Simulation summary

* Fe$_6$Al$_2$C (iron aluminum carbide) (space group No. 123): r2SCAN meta-GGA width of the photon-energy interval showing hyperbolic behaviour 0.00 eV, chroma C* 5, CIELAB lightness 76, CIELAB a* -1, CIELAB yellow-blue coordinate b* 5, minimum plasma frequency over polarization directions 1.46 eV